First-principles data

Crystal, Space group, Theory, C adsorption energy (HSE06+D4) [eV], ΔE_ads(CH3) at the HSE06-D4 level [eV], HSE06-D4 adsorption energy of C relative to that of CH3 [eV]
RuIr2Zn9 (0001), P6_3/mmc, the study of adsorption in HSE06+D4 (starting from r²SCAN's structures), 4.06, 0.67, 3.39